Compound & Space group & Case & Theory & Remark & Result & experimental value \\
\hline
Fe5Co & P4/mmm & neutral Co vacancy, 24-atom cell & r²SCAN & - & density of states within about 0.4 eV of the Fermi energy 0.577 states/eV per atom; spin polarization P close to the Fermi level -41.77 %; total magnetization of the cell 57.71 μB; largest single-site spin moment (m$_{max}$) 2.887 μB & - \\
Hf$_{2}$NiGe$_{2}$ & C2/m, monoclinic & (010) surface plane, 7.8 Å film & BLYP & doubtful: it includes the strain energy of another functional's geometry & E$_{surf}$ 1.41 J m-2 & - \\
HfZr$_{2}$S$_{2}$Se$_{4}$ & Cm, monoclinic & - & rev-vdW-DF2 & doubtful: it includes the strain energy of another functional's geometry & formation energy -1.48 eV atom⁻¹ & - \\
Au$_{5}$Ga$_{2}$Ge$_{2}$ & C2/m, monoclinic & - & BEEF-vdW & doubtful: it includes the strain energy of another functional's geometry & formation energy 0.02 eV atom⁻¹ & - \\
MgLa$_{2}$Al & Fm$\bar{3}$m, cubic & (110) surface plane, 8.1 Å film & HSE12s & - & theoretical electronic band gap 0.00 eV & - \\
orthorhombic SnS & Pnma, orthorhombic & $\mathrm{Ni_{Sn}}$, 1 in 16 & PBEsol+DMFT & - & maximum long-time d-shell magnetic moment in the paramagnetic phase 0.898 μB; instantaneous d-shell moment (maximum over sites) 1.036 μB & - \\
NiSbAs & Pmn2$_{1}$, orthorhombic & (010) surface plane, 9.8 Å film & HSE03+SOC & - & electron work function 4.57 eV & - \\
Sc4Pt2PdAg & R-3m & neutral Ag vacancy, 32-atom cell & GGA-PBEsol & - & density of states within about 0.4 eV of the Fermi energy 0.732 states/eV per atom & - \\
Zr$_{2}$PtNi$_{2}$ & P4/mbm, tetragonal & $\mathrm{Au_{Pt}}$, 1 in 6 & DFT-LDA & doubtful: it includes the strain energy of another functional's geometry & substitution energy 0.65 eV & - \\
FePd$_{2}$Cu & - & slab model of the (100) surface, about 8 Å thick ({110} on the underlying tetragonal axes), with Ag for the outermost Cu & DFT-LDA & - & electron work function 4.94 eV & - \\
1T-VS$_{2}$ & - & $\mathrm{In_{V}}$, 1 in 9 & rVV10 & - & density of states within about 0.4 eV of the Fermi energy 0.649 states/eV per atom; total magnetization of the cell 0.000 μB; largest single-site spin moment (m$_{max}$) 0.000 μB & - \\
Cd2Zn3STe4 & R3m & - & r²SCAN+rVV10 & - & hole conductivity effective mass (directional harmonic mean) 0.246 m_e & - \\
CaCoMnGe$_{2}$ & I$\bar{4}$m2, tetragonal & (100) surface plane, 7.9 Å film & r²SCAN & - & density of states within about 0.2 eV of the Fermi energy 0.544 states/eV per atom; spin polarization P close to the Fermi level -9.96 %; largest single-site spin moment (m$_{max}$) 3.635 μB & - \\
Au$_{3}$Cu & Pmmn, orthorhombic & (001) surface plane, 9.8 Å film & GGA-PBEsol & - & E$_{surf}$ 1.09 J m-2 & - \\
Fe$_{2}$P$_{2}$O$_{7}$ & C2/m, monoclinic & (010) surface plane, 4.0 Å film & optB88-vdW & - & conduction band minimum below the vacuum level 4.43 eV & - \\
AgHg$_{2}$BSe$_{4}$ & I$\bar{4}$, tetragonal & (100) surface plane, 11.5 Å film & HSE12 & doubtful: it includes the strain energy of another functional's geometry & E$_{surf}$ 0.41 J m-2 & - \\
IrCo$_{5}$ & P$\bar{6}$2m, hexagonal & - & GGA-PBEsol & - & a-axis lattice constant 4.346 Å; cell length c 4.057 Å; volumetric mass density 12.18 g cm⁻³; average nearest-neighbour interatomic distance 2.485 Å; shortest interatomic distance d$_{min}$ 2.479 Å & - \\
Sc$_{4}$GeS$_{3}$ & - & slab model of the (100) surface, about 8 Å thick & GGA-PBEsol & - & electron work function 3.36 eV & - \\
CuAl$_{2}$AsSe$_{2}$ & I$\bar{4}$m2, tetragonal & (100) surface plane, 3.9 Å film & HSE & - & ionization potential (IP) 5.41 eV & - \\
La$_{4}$BiSbAsTe & P$\bar{1}$, triclinic & - & PET-OMat-S (machine-learned potential) & - & bulk modulus B 54 GPa & - \\
stannite Cu2CdSiTe4 & I-42m & - & r²SCAN & - & a-axis lattice constant 6.153 Å; cell length c 11.85 Å & a = 6.073 Å (tetragonal) \\
La$_{2}$BiFeO$_{6}$ & R3, rhombohedral & neutral $\mathrm{Bi_{La}}$ (site 2 of 2), 30-atom cell, from the pure elements & HSE & - & E$_{f}$ 6.06 eV & - \\
Sn$_{4}$S$_{3}$SeTe$_{4}$ & P3m1, trigonal & $\mathrm{Bi_{Sn}}$ (site 1 of 4), 1 in 12 & r²SCAN+D3(BJ) & - & density of states within about 0.4 eV of the Fermi energy 0.291 states/eV per atom & - \\
ScAuAg & I4mm, tetragonal & (110) surface plane, 12.4 Å film & GGA-PBEsol & - & density of states within about 0.2 eV of the Fermi energy 0.528 states/eV per atom & - \\
Au$_{6}$Ag$_{2}$In & C2/m, monoclinic & - & r²SCAN & - & formation energy -0.09 eV atom⁻¹ & - \\
Ta$_{5}$Rh$_{4}$Pd & P4/mmm, tetragonal & (101) surface plane, 8.4 Å film & HSE & - & theoretical electronic band gap 0.00 eV & - \\
Y$_{2}$CoNiB$_{2}$N$_{2}$ & P$\bar{4}$m2, tetragonal & - & DFT-LDA & - & density of states within about 0.4 eV of the Fermi energy 0.322 states/eV per atom & - \\
HfZrRuCo & F$\bar{4}$3m, cubic & - & r²SCAN & - & formation energy -0.58 eV atom⁻¹ & - \\
LaRhBN & P4/nmm, tetragonal & $\mathrm{Gd_{La}}$, 1 in 8 & r²SCAN & - & substitution energy 0.10 eV & - \\
CrTaC$_{2}$ & P4/mmm, tetragonal & (110) surface plane, 8.6 Å film & HSE & - & theoretical electronic band gap 0.00 eV & - \\
LaAuSn & F$\bar{4}$3m, cubic & (110) surface plane, 4.9 Å film & r²SCAN & - & conduction band minimum below the vacuum level 2.94 eV & - \\
SrSnS$_{2}$ & P2$_{1}$/m, monoclinic & (100) surface plane, 8.4 Å film & HISS & - & ionization potential (IP) 5.04 eV & - \\